Calculated properties

bare amorphous InGaZnO4, surface Ga atom (bonded to 3 O, and to O of the adsorbate; 2.0 Å below the adsorbate-free surface's top heavy atom) beside reacted MoO2Cl2 (split into ClMoO2 (on Ga and O) and Cl (on Zn)), coverage 0.86 per nm² by PBEsol ΔSCF on r2SCAN+rVV10 geometries (remark: its lab check passed, but had no case like this; one small patch, and a learned potential made the glass; its calibration, in a metal, may not carry over; other products may be lower) -> Ga 2p3/2 core ionization energy (relative to the vacuum level of the surface with no adsorbate, calibrated using one experimental peak) 1123.38 eV